Calculated properties

We ran a collision-limit estimate on ωB97M-V//PBE0-D3(BJ) on the gas-phase reaction Bi(OH)3 → Bi(OH)2 + OH (remark: not checked against measurements) and found that its log10 of an upper bound on the high-pressure rate constant in s⁻¹ (200 °C) is -17.7, its log10 of an upper bound on the high-pressure rate constant in s⁻¹ (300 °C) is -11.5 and its log10 of an upper bound on the high-pressure rate constant in s⁻¹ (400 °C) is -7.1. When the formation of [InCl₂(H₂O)₄]⁺ from [InCl(H₂O)₅]²⁺ and Cl⁻ in water with loss of H₂O is calculated with DLPNO-CCSD(T)/CBS//B3LYP-D4 plus ωB97M-V/SMD solvation with no outer waters (remark: the same calculation in ωB97M-V/SMD missed its lab check; the method's mean absolute error on like measurements is 9.5 log units), the log10 of the binding constant at 25 °C is 13.6. When gaseous IrCl3(NH2)⁻ (triplet, anion of: amidotrichloroiridium) is calculated with ωB97X-D3(BJ) (remark: a ground state's spin is unsure), the Hirshfeld charge on the Ir atom is 0.16 e, the least positive Hirshfeld charge on one Cl atom is -0.40 e, the most positive Hirshfeld charge on one Cl atom is -0.32 e, the Hirshfeld charge on the amido ligand is -0.13 e, the Hirshfeld spin population on the Ir atom is 1.43 and the lowest Hirshfeld spin population on one Cl atom is 0.07. We ran PBEsol on HSE06 geometries on Sn incorporated on the Al sublattice in alpha-alumina (charge 0, spin 1/2, about C3 symmetry, nucleus: Al with 6 O at 1.85 to 2.01 Å, 4.94 Å from the atom with the most spin, mean of 3 alike) (remark: this charge is never the stable one; the isotropic part lacks core polarization) and found that its isotropic ²⁷Al hyperfine coupling a is 5.54 MHz and its axial ²⁷Al hyperfine coupling b (A∥ = a + 2b) is 0.22 MHz. When a Zn atom (neighbours O at 1.80, 1.82 and 2.12 Å; nearest metal Zn at 2.80 Å; 2.61 Å from the defect) at an O vacancy (charge +1; the missing O was bonded to 2 Ga and 2 Zn; nearest metals Zn at 1.8 Å, Ga at 2.1 Å, Ga at 2.4 Å, Zn at 2.6 Å and Ga at 3.1 Å) in low-density amorphous structure of InGaZnO₄ at 5.53 grams per cubic centimetre is calculated with r2SCAN meta-GGA (remark: a learned potential made the glass; this form is never the stable one in HSE06), the net s spin on the atom (in its PAW sphere) is -0.002 electrons, the net p spin on the atom (in its PAW sphere) is -0.002 electrons and the net d spin on the atom (in its PAW sphere) is 0.004 electrons. We ran r2SCAN+rVV10 on a free-standing (11-20) film of 12 cation layers cut from wurtzite (P63mc) AlN (bare) (remark: not checked against measurements) and found that its polar displacement in the film's middle as a share of the bulk's (along the bulk's direction) is 100 %, its polar displacement of the cations relative to the anions in the film's middle (in-plane magnitude) is 0.588 Å and its polar displacement of the cations relative to the anions in the film's middle (out-of-plane magnitude) is 0.000 Å. We ran transition-state theory on r2SCAN+rVV10 on one Ar atom on free-standing graphene with a six-atom hole (one ring) whose 6 rim atoms are replaced by O (remark: not checked against measurements; rough, by a factor of ten or more; no tunnelling) and found that its log10 of the rate of crossing the barrier through the sheet in s⁻¹ (per opening, from the gas at 1 bar, 25 °C) is 0.4, its log10 of the prefactor for crossing the barrier through the sheet in s⁻¹ (per opening, from the gas at 1 bar, 25 °C) is 5.9, its log10 of the rate of crossing the barrier through the sheet in s⁻¹ (per opening, from the gas at 1 bar, 400 °C) is 3.7 and its log10 of the prefactor for crossing the barrier through the sheet in s⁻¹ (per opening, from the gas at 1 bar, 400 °C) is 6.1. We ran ωB97M-V/C-PCM//B3LYP-D4 on Si–Cl bond cleavage by F⁻ in Si(SiH₃)₃–Cl (a cluster model of halogen-etched silicon) in aqueous solution (4 further explicit waters, etchant at 1 mol/L, associative path) (remark: this method missed its lab check; rough, as its top isn't a saddle) and found that its Gibbs energy barrier at 25 °C (largest rise from the reactants or any minimum reached first) is 33.4 kJ/mol and its log10 of the Eyring rate per bond in s⁻¹ (25 °C, 1 mol/L of etchant) is 6.9.